Simulation summary

According to DFT (r2SCAN), La2CoGe (space group P2_1/m, No. 11) has a mean Bader basin volume V_Bader of La of 25.5 Å^3, a mean Bader basin volume V_Bader of Co of 23.6 Å^3 and a mean Bader basin volume V_Bader of Ge of 29.1 Å^3.
At the r²SCAN+rVV10 level, Ag6RhBr12 (space group R-3, No. 148) shows a mean Bader basin volume V_Bader of Ag of 19.7 Å^3, a mean Bader basin volume V_Bader of Rh of 14.4 Å^3 and a mean Bader basin volume V_Bader of Br of 30.4 Å^3.